When the etch step (*O)2SiF2 + HF(g) + HF(g) → (*O)SiF3 + *OH + HF(g) (HF breaking the Si-O back bond, with a second HF as the proton's relay) on α-quartz SiO2(0001) with 9.7 geminal silanols per nm² (1.44 nm² cell) is calculated with r2SCAN+rVV10, the zero-point energy correction to the co-adsorption energy of the reactant pair before reaction is 0.16 eV and the reaction ZPE change, ΔZPE_rxn (separated products minus separated reactants) is 0.10 eV.
We ran r2SCAN+rVV10 on the etch step (*Si)GeH3 + HF(g) + H2O(g) → *SiH + GeH3F(g) + H2O(g) (HF breaking the last Ge-Si back bond, with H2O as the proton's relay) on Si(111):H (1 H per top Si) (1.15 nm² supercell) and found that its zero-point contribution to the pre-reaction co-adsorption energy of the two molecules is 0.13 eV and its zero-point correction ΔE_ZPE to the energy of reaction from isolated reactants to isolated products is 0.01 eV.